Computed values

Compound  Space group  Case  Functional  Remark  Result
β-Si$_3$N$_4$(0001) surface with OH and NH densities of 6.0 and 6.0 nm⁻², respectively  -  reaction Mo(cht)(CO)3 → Mo(cht)(CO)2* + CO (Mo(cht)(CO)3 = tricarbonyl(cycloheptatriene)molybdenum), 1.50 nm² surface unit cell, gas-phase pressure of 10 Pa  transition-state theory on HSE06-D3(BJ)//r²SCAN+rVV10  r2SCAN+rVV10 missed its lab check on sticking probabilities; a higher saddle may lie on the way; the slab has a lower form  Arrhenius activation energy of the reaction from the adsorbed state at 250 °C 1.50 eV; log10(k/s⁻¹) from the adsorbed state at 250 °C -1.9; log10 of the back-reaction rate constant in s⁻¹ at 250 °C 7.0; log10 γ (γ = reaction probability per collision) at 250 °C -13.2
ZnEt2 adsorbed on 4H-SiC(0001), with one H on each top Si atom  -  coverage 0.64 per nm², intact  HSE06-D3//r²SCAN+rVV10  not checked against measurements  adsorption energy (negative if bound) -0.54 eV
diamond cubic Si  -  $\mathrm{Va_{Si}}$-mediated $\mathrm{B_{Si}}$ diffusion, path: the lowest for long-range travel, charge 0  r2SCAN  a rival form or path lies close; this method missed its lab check  E$_m$(ΔV/V$_0$ = -1.5%, hydrostatic strain) 2.395 eV; E$_m$(ΔV/V$_0$ = +1.5%, hydrostatic strain) 2.562 eV; minimum hopping barrier among orientations at ε$_{biaxial}$ = +2% in the (001) plane 2.629 eV; lowest migration barrier over all orientations with uniaxial stress along [110] giving -1% strain 2.483 eV; lowest migration barrier over all orientations with uniaxial stress along [110] giving +1% strain 2.461 eV
initially bare Al(110), after adsorbing 1.1 S per nm²  -  reaction H2S(g) → S(surface) + H2(g), 0.90 nm² cell  RPBE//r²SCAN+rVV10  r2SCAN+rVV10 missed its lab check  mean reaction energy between zero coverage and this coverage -1.39 eV
initially bare anatase TiO2(101), after adsorbing 3.4 HCl per nm²  -  reaction HCl(g) → HCl(surface, split or whole), 1.16 nm² cell  r²SCAN+rVV10  not checked against measurements  mean reaction energy between zero coverage and this coverage -1.23 eV; ΔE$_r$ averaged over the coverage interval starting at 2.6 nm⁻² and ending at this coverage -1.27 eV
the reactant complex of the gas-phase reaction Hf(CH3O)3Cp + SiH(NH2)3 → HfH(CH3O)3 + Si(NH2)3(cyclo[CHCHCHCHCH])  -  singlet; second reactant: a molecular model of a hydride on nitride; surface modeled: silicon nitride  PW6B95-D3(BJ)//ωB97X-D3(BJ)  not checked against measurements  relative enthalpy at 298 K (vs. separated reactants) -38.4 kJ/mol
clean W(110) surface  -  reaction Hf(NEtMe)4 → C12H31HfN4* + H* (by C-H scission; Hf(NEtMe)4 = tetrakis(ethylmethylamido)hafnium) at a full inhibitor layer of ethanol (bound by EtOH → C2H5O* + ½ H2; 6.7 per nm²), less one molecule per cell,, 1.48 nm² surface unit cell, gas-phase pressure of 10 Pa  transition-state theory on optB88-vdW//r²SCAN+rVV10  not checked against measurements; assumes that the H is carried off; the reference layer relaxed to a lower form; with estimated vibrations  log₁₀ of the net reaction rate per surface site (s⁻¹) at 150 °C, side reactions ignored -17.2; log₁₀ of the net reaction rate per surface site (s⁻¹) at 250 °C, side reactions ignored -15.3; log₁₀ of the net reaction rate per surface site (s⁻¹) at 350 °C, side reactions ignored -14.0
reaction [Cd(H$_2$O)$_7$]²⁺ + C$_2$O$_4$²⁻ ⇌ [Cd(C$_2$O$_4$)(H$_2$O)$_4$] + 3 H$_2$O in aqueous solution  -  ligand, in any protonation state: oxalate  ωB97M-V/SMD//B3LYP-D4 with 12 explicit outer waters  this method missed its lab check; the method's mean absolute error on like measurements is 1.8 log units  log10 of the complex formation constant at 25 °C 5.4; standard free energy of reaction (ΔG°_r, 25 °C) -30.6 kJ/mol
isolated neutral Br–In atom pair  -  lowest-energy state found, classical scattering from the repulsive branch, In incident on Br at rest, as a function of laboratory energy  scalar-relativistic r²SCAN  not checked against measurements  cross-section for nuclear stopping at an energy of 244 eV 570 eV Å²; cross-section for nuclear stopping at an energy of 731 eV 1090 eV Å²; cross-section for nuclear stopping at an energy of 2437 eV 2040 eV Å²; cross-section for nuclear stopping at an energy of 7311 eV 3190 eV Å²
the gas-phase ligand exchange MoH2Cp2 + AlH3 → MoH3Cp + AlH2Cp  -  -  transition-state theory with Eckart tunneling on r²SCAN-D4//ωB97X-D3(BJ)  not checked against measurements; in ωB97M-V at 300 °C it's limited by the products' separation, so only an upper bound; needs a change of spin, so may be far slower  log10(k$_∞$/cm³ molecule⁻¹ s⁻¹) at 100 °C on the triplet surface -36.7; log10(k$_∞$/cm³ molecule⁻¹ s⁻¹) at 200 °C on the triplet surface -29.9; log10(k$_∞$/cm³ molecule⁻¹ s⁻¹) at 300 °C on the triplet surface -25.5; log10(k$_∞$/cm³ molecule⁻¹ s⁻¹) at 400 °C on the triplet surface -22.4
SiH$_3$SiH* → SiH$_3$* + SiH* step on ruthenium/silicon-terminated CsCl-type RuSi(110)  -  -  harmonic transition-state theory on optB88-vdW//rev-vdW-DF2  the same calculation in rev-vdW-DF2 missed its lab check on barriers; a bond is so stretched that an adsorbate may be little more than its pieces  log10(k$_f$/s⁻¹) at 200 °C 6.3; log10(k$_f$/s⁻¹) at 300 °C 7.4; log10(k$_f$/s⁻¹) at 400 °C 8.2
beryllium-substituted zincblende Al$_{0.67}$Sc$_{0.33}$N with a cation-site dopant fraction of 6.25% balanced by vacancies at 2.08% of the nitrogen positions  -  zero stress, one Al$_{29}$Sc$_{16}$Be$_3$N$_{47}$ special quasirandom structure (SQS)  LDA  not checked against measurements  a-axis length 4.471 angstrom
Y-doped monoclinic Hf$_{0.5}$Zr$_{0.5}$O$_2$ (P21/c) with 6.25% of cation sites doped, charge-compensating O vacancies on 1.56% of O sites and uncompensated O vacancies on a further 3.12%  -  zero stress, one Hf$_{15}$Zr$_{15}$Y$_2$O$_{61}$ special quasirandom structure (SQS)  PBEsol  not checked against measurements; the gap is narrow, which makes responses unsure; only r2SCAN+rVV10 found the lowest electronic state  direction-averaged clamped-strain static permittivity 20.6; ε$_∞$ (mean) 5.71; smallest principal component of the clamped static dielectric tensor 18.5; intermediate principal value of the clamped static dielectric tensor 21.1; highest principal static k value at fixed strain 22.1
polar orthorhombic (Pca21) HfO2 with Y on 12.5% of the cation sites, Ce on 6.25% of the cation sites and compensating vacancies on 3.12% of the O sites  -  stress-free, one quasi-random Hf26Y4Ce2O62 cell, single domain, axis 1 the long one and 3 along the polarization as counted from fluorite  HSE06  not checked against measurements; the polar phase is strongly distorted  piezoelectric coefficient d$_{33}$ -1.5 pm/V; piezoelectric coefficient d$_{31}$ 4.0 pm/V; piezoelectric coefficient d$_{32}$ -1.7 pm/V; piezoelectric coefficient d$_{15}$ 2.2 pm/V; piezoelectric coefficient d$_{24}$ 11.3 pm/V; d33,f piezo coefficient of a clamped thin film (c-axis direction) -1.16 pm/V
bare Ru(0001)  -  reaction RuO4 → RuO3* + O* at a full inhibitor layer of 3-hexyne (bound by hexyne → C6H9* + ½ H2; 3.2 per nm²), 1.57 nm² cell, gas at 10 Pa  transition-state theory on optB88-vdW//r²SCAN+rVV10  not checked against measurements; from a constrained structure, not a true saddle; its electronic state is in doubt; the adsorbed precursor is ionized, so this holds only at about one per cell; the top may be a constrained point on the way into the layer; with estimated vibrations  Arrhenius activation energy of the reaction from the adsorbed state at 250 °C 0.23 eV; log10(k/s⁻¹) from the adsorbed state at 250 °C 9.4
gas-phase electron–LaCl$_3$(OH$_2$) collision process yielding the LaCl$_2$(OH$_2$)⁺ fragment ion, a neutral Cl atom and 2 free electrons  -  -  B2GP-PLYP-D3(BJ)//ωB97X-D3(BJ)  not checked against measurements  thermodynamic threshold (T = 0 K) 10.83 eV
Ga$_2$O$_3$ (amorphous)  -  O atom (bonded to 3 Ga; 3.69 Å from the defect) at interstitial H (charge +1; as a hydroxyl; nearest metals Ga at 2.3 Å, Ga at 2.3 Å, Ga at 2.8 Å, Ga at 2.8 Å and Ga at 3.2 Å)  LAK on r²SCAN geometries  such values missed their lab check; a learned potential made the glass  ¹⁷O C_Q 4.58 MHz
gaseous RhBr  -  name: rhodium monobromide  B2GP-PLYP-D3(BJ)//ωB97X-D3(BJ)  the singlet is spin-contaminated, so the true gap is probably about twice this  relative electronic energy of the singlet (triplet = 0) 0.36 eV
cluster of 3 Pt atoms on Mo(110)  -  most favorable lying-down configuration  r²SCAN+rVV10  -  d$_{min}$(Pt-Pt) in the cluster 2.74 angstrom; shortest distance to a surface Mo atom 2.50 angstrom; net Bader charge of the cluster -2.21 e; net spin magnetisation of the cluster by Hirshfeld partitioning 0.0 μ_B; metal–support adhesion energy of the whole cluster, with the free cluster held in its adsorbed shape (positive if bound) 15.50 eV
Nb3B3C  Cmcm  r2SCAN structure, axes c < a < b  HSE06  -  G/A (ballistic) across (111) 0.509 ×10¹⁵ S/m²
c-In$_2$O$_3$  -  N-for-O substitution (NO), charge +3, spin 1, about C1 symmetry, nucleus: In with 5 O at 2.09 to 2.17 Å, 2.58 Å from the atom with the most spin  DD-PBE0 on HSE06 geometries  -  ¹¹⁵In nuclear quadrupole coupling constant 210 MHz; ∫(ρ↑ − ρ↓) dV over the atom's Voronoi cell 0.013 electrons
amorphous indium-gallium oxide (1:2 In:Ga)  -  O atom (bonded to 2 In and 2 Ga; 3.66 Å from the defect) at an O vacancy (charge +2; the missing O was bonded to 1 In and 2 Ga; nearest metals Ga at 2.1 Å, In at 2.1 Å, Ga at 2.2 Å, Ga at 2.6 Å and Ga at 3.4 Å)  r2SCAN  not checked against measurements; a learned potential made the glass; includes a lasting rearrangement of the glass; without the cell's charged background, about 0.2 eV higher per unit of positive charge; with the core hole its sign may differ  O 1s binding energy shift without final-state effects, relative to the O average in the defect-free film 0.19 eV; O 1s BE shift (initial state only, same atom, defective minus pristine) 0.06 eV
regular Hf-O bond near the interface of HfO2/nitrided SiO2 on Si(001)  -  1.1 Å into the amorphous SiO2 from interface 2, the first interface of SiO2 with HfO2, total charge 0, reaction: Hf-O + H2O → Hf-OH + H-O  RPBE  one path at one site in one model; the end is hardly a minimum; no saddle lies above both ends; not checked against measurements  reverse reaction barrier 0.00 eV
O on N's site in a stack of amorphous HfO2 and amorphous SiO2 between TiN(001) electrodes with 1.7 more O per nm²  -  4.2 Å inside the electrode from interface 1 (with the amorphous HfO2), at a site bonded to 6 Ti, 8.6×10¹³ per cm²  PBEsol  one site in one model  net atomic charge of O from Bader analysis -1.40 e
gas-phase dissociative electron attachment e⁻ + Rh(dmae)2 → Rh(dmae) + dmae⁻  -  dmae: 2-dimethylaminoethoxo  B2GP-PLYP-D3(BJ)//ωB97X-D3(BJ)  not checked against measurements; a ground state's spin is unsure  thermodynamic threshold (T = 0 K) 3.30 eV
breakup of surface-bound SiCl$_3$N(CH$_3$)$_2$ into surface-bound SiCl$_2$N(CH$_3$)$_2$ and Cl fragments on (021)-oriented, Si-terminated C49 TiSi$_2$ (crystal axes chosen so that a < c < b)  -  -  harmonic transition-state theory on r²SCAN+rVV10//rev-vdW-DF2  the same calculation in rev-vdW-DF2 missed its lab check on barriers  log10(k$_f$/s⁻¹) at 200 °C 2.6; log10(k$_f$/s⁻¹) at 300 °C 4.2; log10(k$_f$/s⁻¹) at 400 °C 5.3; log₁₀(k_−1/s⁻¹), reverse step, per site with θ = 1 for each reacting adsorbate, T = 300 °C -3.7; log10 γ at 300 °C, γ = reaction probability per gas-surface collision -7.8
C-type O$_3$Y$_2$  -  Mn substituting for Y, ground-state configuration in each charge state  HSE06  the supercell may bias an open shell's anisotropy; not checked against measurements  shift of the defect formation energy on -1.5% hydrostatic volume change, q = -1, Fermi level pinned at the valence band maximum -39 meV; shift of the defect formation energy on +1.5% hydrostatic volume change, q = -1, Fermi level pinned at the valence band maximum 33 meV; change in defect formation energy at -2% biaxial strain in the (001) plane, most favorable orientation, charge state -1, Fermi level at the VBM -103 meV; change in defect formation energy at +2% biaxial strain in the (001) plane, most favorable orientation, charge state -1, Fermi level at the VBM -31 meV; strain-induced shift in formation energy for the lowest-energy defect orientation, uniaxial stress along [110], -1% strain, q = -1, E$_F$ = E$_{VBM}$ -31 meV; strain-induced shift in formation energy for the lowest-energy defect orientation, uniaxial stress along [110], +1% strain, q = -1, E$_F$ = E$_{VBM}$ -13 meV
monoclinic ZrO$_2$  P2$_1$/c  Mn-for-Zr substitution (MnZr), lowest-energy configuration for each charge state  HSE06  not checked against measurements  Ω$_{rel}$ for q = -1 with E$_F$ at the valence-band maximum -0.9 Å³; relaxation volume at charge -1, Fermi level at the bottom of the conduction band -0.3 Å³
a-SiO$_2$ functionalized with OH at 4.1 groups/nm²  -  surface O atom (bonded to Si, and to C of the adsorbate; 2.2 Å below the adsorbate-free surface's top heavy atom) beside reacted MeCHO (inserted into a surface Si-O bond), coverage = 0.69/nm2  r²SCAN+rVV10  one small patch, and a learned potential made the glass; the surface is metastable, as it has a lower form; other products may be lower  O-Si bond distance 1.62 angstrom; O–C bond length to the adsorbate 1.41 angstrom
3R-InSe  -  C interstitial defect ($\mathrm{C_{i}}$), best-case growth conditions for incorporation, μ_C = 0 eV with the elemental standard state as zero  r²SCAN+rVV10 with HSE06 band edges  a lower state may be missing; the defect may not keep this charge in a larger cell; not checked against measurements  energy of formation for net charge +2 with the electron chemical potential at the VBM 5.09 eV
monoclinic HfO$_2$  -  C-for-O substitution neighboring a C-for-O substitution (CO–CO), charge +1, spin 1/2, on the O site with 3 Hf at a mean 2.08 Å and the O site with 3 Hf at a mean 2.08 Å, about C1 symmetry, nucleus: Hf with 6 O at 2.05 to 2.21 Å and 1 C at 2.36 Å, 2.36 Å from the atom with the most spin  DD-PBE0 on HSE06 geometries  -  ∫(ρ↑ − ρ↓) dV over the atom's Voronoi cell 0.042 electrons
amorphous oxide with a metal composition of In:Ga:Zn = 4:2:3  -  O atom (of a hydroxyl; neighbours In at 2.17 Å (which has 5 O), In at 2.32 Å (6 O), In at 2.34 Å (6 O); H at 0.974 Å; 0.97 Å from the defect) at interstitial H (charge +1; as a hydroxyl; nearest metals Zn at 2.4 Å, In at 2.4 Å, In at 2.7 Å, In at 2.8 Å and In at 3.0 Å)  r²SCAN ΔSCF  a learned potential made the glass; without the cell's charged background, about 0.2 eV higher per unit of positive charge  XPS chemical shift ΔE$_b$ of the O 1s level relative to its mean in the defect-free film 1.14 eV